We ran r²SCAN+rVV10 on the reaction [C6H6N]* + TiBr4 → Br* + [C6H6N]TiBr3 at a full inhibitor layer of aniline (bound by aniline → C6H6N* + ½ H2; 4.5 per nm²) on bare (100) face of TiN (1.78 nm² cell) and found that its Ti–N distance between the reacting atoms in the transition state is 3.42 Å, its smaller reactive Br-Ti separation at the transition state is 2.48 Å and its transition-state Br-Ti distance of the reacting pairs, longer of the two is 3.15 Å. We ran r²SCAN+rVV10 on the reaction MoO2Cl2 → MoO2Cl* + Cl* at a full inhibitor layer of bis(dimethylamino)dimethylsilane (bound by SiMe2(NMe2)2 + H* → SiC4H12N* + C2H7N; 1.7 per nm²) on amorphous HfO2 film surface with an areal OH density of 6.7/nm² (1.19 nm² cell) (remark: not checked against measurements; in the adsorbed product the ligand only bridges to the surface; one patch of a glass that a learned potential made) and found that its ΔE, separated reactants → adsorbed products is -1.57 eV. We ran ωB97M-V//r²SCAN+rVV10 on the reaction Ru(acac)2(CO)2 → Ru(acac)2(CO)* + CO (Ru(acac)2(CO)2 = bis(acetylacetonato)dicarbonylruthenium) at a full inhibitor layer of acetic acid (bound by AcOH + OH* → C2H3O2* + H2O; 0.7 per nm²) on methylated amorphous SiO2 (a model of SiOCH), with 2.8 Si-CH3 and 1.4 OH per nm² (1.45 nm² cell) (remark: not checked against measurements; one patch of a glass that a learned potential made; the slab may have a lower form) and found that its ΔE‡ relative to the separated reactants is 0.70 eV, its increase in TS energy caused by the inhibitor, relative to the uninhibited surface, each at its best site is 0.43 eV, its ΔE, separated reactants → adsorbed products is 0.28 eV and its net reaction energy with reactants and products at infinite separation is 0.61 eV. When a full inhibitor layer of imidazole (bound by imidazole → C3H3N2* + ½ H2) on bare Ru(0001) slab (1.57 nm² cell, 4.4 molecules per nm²) is calculated with r²SCAN+rVV10 (remark: this method missed its lab check on layers' densities and losses; this form may be reached only by further steps), the average reaction energy per molecule is -1.27 eV. When tris(methylcyclopentadienyl)yttrium adsorbed on bare W(110) (1.13 nm² cell) is calculated with r²SCAN+rVV10 (remark: crowded by its periodic images; the adsorbed molecule has a nearly broken bond), the closest C···W contact, C of the molecule to W of the surface is 2.15 Å, the closest Y···W contact, Y of the molecule to W of the surface is 3.15 Å, the largest relative Y–C bond length change (elongation) in the adsorbed molecule is 86 % and the total Bader charge of the adsorbed molecule is -0.96 e. We ran transition-state theory on optB88-vdW//r²SCAN+rVV10 on the reaction CoCp(CO)2 → C7H4CoO2* + H* (by C-H scission; CoCp(CO)2 = dicarbonyl(cyclopentadienyl)cobalt) on bare Cu(111) slab (0.88 nm² cell, gas at 10 Pa) (remark: r2SCAN+rVV10 missed its lab check on sticking probabilities) and found that its decadic logarithm of the reverse reaction rate constant, k in s⁻¹, at 250 °C is 4.5 and its log10 of the probability of reaction per gas-surface collision at 250 °C is -8.0.